First-principles data

Within GGA-PBEsol, GeTi₃O₈ (Pmmm) (in the unit cell of HfTi₃O₈) is found to have a directional harmonic mean hole mass ⟨1/m_h*⟩⁻¹ of 2.053 m_0. MgCdZnO₃ (P2₁) was studied in vdW-DF-C09, where its directional harmonic mean hole mass ⟨1/m_h*⟩⁻¹ equals 0.699 m_0.